At the r2SCAN+rVV10 level, a C atom (in C7H10NZr; bonded to 3 H and N) of the adsorbed product of the step O-Zr(C5H5)(NMe2)2* → O-Zr(C5H5)(NMeCH2)* + HNMe2 (earlier: ZrCp(NMe2)3 binds at O-H and loses NMe2 as HNMe2) on hydroxylated monoclinic ZrO2(-111), with 4.5 bridging OH per nm² (coverage 0.75 per nm²) (remark: the product may have lower forms) shows a min. C-H bond distance of 1.09 Å, a longest C–H bond length of 1.10 Å, a d_C-N of 1.46 Å and a height along the surface normal, measured from the adsorbate-free slab's topmost heavy atom of 1.9 Å.

According to DFT (PBEsol), the band of the Si-H stretch of SiH3 bonded to Si (one mode per cell) at the reacting site after the step Si2H6(g) → Si2H5* + H* (at two neighbouring top atoms (bare Si and bare Si)) on Si(111) slab with H atoms on the remaining surface sites (1.2 nm² supercell) (remark: the product may have lower forms) has a vibrational frequency in the harmonic approximation of 2151 cm^-1.

According to HSE06 on r2SCAN geometries, an O atom (bonded to 3 Ga at 1.84 to 2.17 Å) in amorphous form of Ga2O3 (defect-free, melt-quenched sample 8) (remark: such values missed their lab check; a learned potential made the glass) has an electric quadrupole coupling constant C_Q of the O-17 nucleus of 5.39 MHz.

At the LDA on r2SCAN+rVV10 geometries level, a slab model of the monoclinic HfO2 (-101) surface (P21/c, free-standing, 8 cation layers) (after adsorption of 5 H2O per 35 Å² on each of the two surfaces) (remark: not checked against measurements; some molecules are loosely bound and turn easily; sensitive to the arrangement of H) shows an absolute vacuum-level difference between the two surfaces of 0.00 eV.

According to PBEsol on HSE06 geometries, a P atom occupying a Si lattice site in ZrSiO4 (zirconium silicate) [I41/amd, #141] (charge 0, spin 1/2, about Cs symmetry, nucleus: O with 1 Si at 1.61 Å and 2 Zr at 2.19 to 2.21 Å, 2.21 Å from the atom with the most spin, mean of 2 alike) (remark: this charge is never the stable one; not a gapped ground state in this method; the sign means little, as η is near 1) has a ¹⁷O quadrupolar coupling constant CQ of -2.42 MHz.

At the r2SCAN+rVV10//rev-vdW-DF2 level, AlH(CH3)2 adsorbed on Al-terminated γ-TiAl(110) precovered with 7.3 I per nm² (1.37 nm² cell) (remark: the layer has a lower arrangement that the search missed; the search may have missed a lower arrangement of the layer; may include a further rebuilding of the surface; the slab's lower magnetic state isn't used; a rough estimate, and no saddle; the path's top lies elsewhere) shows an energy cost of forcing the molecule through the layer, with respect to the gas of 0.20 eV.

At the r2SCAN meta-GGA level, an O atom (bonded to 3 In and 1 Ga; 3.14 Å from the defect) at interstitial H (charge -1; as a hydroxyl; nearest metals Ga at 2.4 Å, Zn at 2.6 Å, In at 2.8 Å, Ga at 3.0 Å and Ga at 3.1 Å) in non-crystalline In–Ga–Zn oxide with [In]:[Ga]:[Zn] = 2:3:1 (remark: such values missed their lab check; a learned potential made the glass; metals trap two of the electrons, and in HSE06 such forms are almost never as stable as charge +1; includes a lasting rearrangement of the glass) shows an electric quadrupole coupling constant C_Q of the O-17 nucleus of 1.47 MHz and an electric field gradient asymmetry parameter of 0.52.

According to HSE06 hybrid DFT, an Ir atom occupying a W lattice site in WO3 (tungsten trioxide) [P21/c, #14] has a d_min(Ir–O), q = 0 of 1.78 Å, an off-center displacement of Ir (charge state 0) of 0.18 Å, a d_min(Ir–O), q = -1 of 1.77 Å, an off-center displacement of Ir (charge state -1) of 0.19 Å, a d_min(Ir–O), q = -3 of 1.93 Å and an off-center displacement of Ir (charge state -3) of 0.20 Å.